P21/c ZrO2 with 9.38% of the cations replaced by Mg, charge-balanced by O vacancies at 4.69% site concentration, σ = 0, single SQS configuration, Zr29Mg3O61 by r2SCAN+rVV10 (remark: not checked against measurements) -> Hill bulk modulus 180 GPa, Hill shear modulus 83 GPa
Pca2₁ Hf0.5Zr0.5O2 with Mg on 3.12% and W on 3.12% of the cation sites, σ = 0, single SQS configuration, Hf15Zr15MgWO64 by DFT-r2SCAN (remark: not checked against measurements) -> Hill bulk modulus 194 GPa, Hill shear modulus 106 GPa